formula, system, theory, remark, net Ru gain per ALD cycle at a substrate temperature of 400 °C [atoms/nm²]
Ru(CH2CHCHCH2)(PhEt)/purge/O2/purge/H2/purge sequence for thermal ALD of Ru on Ru(10-15), "doses: 10 Pa for 2 s then 100 Pa for 10 s then 100 Pa for 10 s, with 5 s purges, PhEt: ethylbenzene", a mean-field microkinetic model on RPBE//rev-vdW-DF2 (worse than guessing on published processes), "this model missed its lab check; every site acts as a step edge in the model; the precursor already loosens a ligand as it lands; the model has no sink for the precursor's carbon, so any that stays limits growth; etching; that may be false, as this functional puts deposition too far uphill; the outcome rests on a by-product's vapour pressure, which is very unsure; etching may be this functional's error", -22000